First-principles data

We ran LDA on a freestanding sheet of CdSiCl6 (R3, rhombohedral) (1-layer-thick film) and found that its calculated smallest direct gap is 3.642 eV.
We ran PBE on a Fe2CoPd(110) slab (P4/mmm, tetragonal) (slab thickness = 3.9 Å) and found that its mean distance to the nearest neighbour is 2.421 Å, its distance between the film's outermost nuclei is 1.956 Å and its shortest distance between two atoms is 2.343 Å.
We ran LDA on antimony incorporated on the germanium sublattice (Sb(Ge)) (site 1 of 2) in ordered Sn1.5Ge1.5N4 (C2, monoclinic) (site fraction 1/6) and found that its calculated widest gap near the Fermi level is 0.203 eV and its calculated gap between filled and empty levels is 0.000 eV.
We ran PBEsol on a Zr3MoC4(010) slab (C2/m, monoclinic) (slab thickness = 8.1 Å) and found that its mean distance to the nearest neighbour is 2.142 Å, its distance between the film's outermost nuclei is 6.519 Å and its shortest distance between two atoms is 2.012 Å.